Crystal  Symmetry  Functional  Result  measured
tetragonal Ga₆ZnAu₂Ti₃  P4/mmm  r2SCAN+rVV10  magnetic moment 0.00 μB/atom  -
scheelite WCaO₄  -  SCAN  density 6.19 g/cm³  density 6.06 g/cm³ (phosphor)
CdZnAsCl  Pna21  HSE  calculated least direct gap 1.99 eV  -
NdRhO3  P21/m  r2SCAN+rVV10  density 8.18 g/cm³; energy above competing phases 31 meV/atom  -